Simulation summary

Crystal & Symmetry & Case & Theory & Result \\
\hline
VTiNbS6 & Cm & -2.25% uniaxial strain along [010], other dimensions held & PBEsol+DMFT & computed bandgap 0.0 eV \\
AlB2-type BaGa2 & - & - & HSE06 hybrid DFT & computed bandgap 0.0 eV \\
Cu1 F6 Hf1 & R-3 & - & r2SCAN meta-GGA & D(E) averaged from about 0.4 eV below to about 0.4 eV above EF 0.334 states/eV per atom; spin polarisation of the electronic states near the Fermi level -100 %; max. atomic spin moment ms 0.815 μ_B \\
Mo4 Nb2 W1 & Fmm2 & at 4 GPa & r2SCAN meta-GGA & computed bandgap 0.0 eV \\